DFT (r2SCAN) gives a titanium atom occupying a tantalum lattice site (Ti_{Ta}) in tantalum aluminum carbide Ta2AlC (P6_3/mmc, #194) a μ(Ti) of 0 μ_B, an Ω_rel of -1.4 Å3 and a d_min(Ti-C) of 2.13 angstrom.